First-principles data

Compound	Symmetry	measured	Theory	Result
Cu₂InBSe₄	#42	-	r2SCAN meta-GGA	volumetric mass density 5.784 g/cm³; nearest-neighbor distance averaged over all atoms 2.237 Å
NdIrSb	#109	-	DFT (PBEsol)	volumetric mass density 10.82 g/cm³; nearest-neighbor distance averaged over all atoms 2.740 Å; cell length a 4.108 Å; unit-cell parameter c 16.67 Å; ⟨d⟩ from the Sb site to its 3 NNs 2.591 Å
C₆H₃I₂NSe₃	#2	-	HSE06+D3	volumetric mass density 3.296 g/cm³; nearest-neighbor distance averaged over all atoms 1.478 Å; cell length a 7.314 Å; lattice constant b 8.393 Å; unit-cell parameter c 10.64 Å; mean first-shell distance at the Se site 1.750 Å
Pb₃Mg₂Sn₃S₈	#8	-	DFT (PBEsol)	volumetric mass density 5.798 g/cm³; nearest-neighbor distance averaged over all atoms 2.781 Å; cell length a 26.62 Å; lattice constant b 4.003 Å; unit-cell parameter c 6.924 Å; conventional unit cell angle β 95.08 deg
Sb₂AgTe₄	#156	-	r2SCAN+rVV10	volumetric mass density 6.480 g/cm³; nearest-neighbor distance averaged over all atoms 2.893 Å; cell length a 4.063 Å; unit-cell parameter c 15.45 Å; ⟨d⟩ from the Sb site to its 6 NNs 3.099 Å
BaAu3Ga	I4mm	-	DFT (PBEsol)	volumetric mass density 11.68 g/cm³; nearest-neighbor distance averaged over all atoms 2.716 Å; cell length a 4.740 Å; unit-cell parameter c 10.10 Å; ⟨d⟩ from the Ba site to its 16 NNs 3.519 Å
rutile NbO₂	-	density 5.9 g/cm³ (rutile type), a = 4.84, c = 2.99 Å (rutile type, powder)	r2SCAN meta-GGA	volumetric mass density 5.873 g/cm³; nearest-neighbor distance averaged over all atoms 2.006 Å; cell length a 4.943 Å; unit-cell parameter c 2.891 Å; shortest distance between niobium and a neighbouring atom 2.006 Å
W₇O₆F₃₀	#148	-	r2SCAN+rVV10	volumetric mass density 5.662 g/cm³; nearest-neighbor distance averaged over all atoms 1.849 Å; cell length a 8.561 Å; unit-cell parameter c 27.07 Å; ⟨d⟩ from the W site to its 6 NNs 1.856 Å